Within optB88-vdW//rev-vdW-DF2, the reaction SiN(CH3)2* → N(CH3)2* + Si* on Mo(111) (remark: not checked against measurements) is found to have a ΔEr (each adsorbed species calculated separately) of -0.39 eV.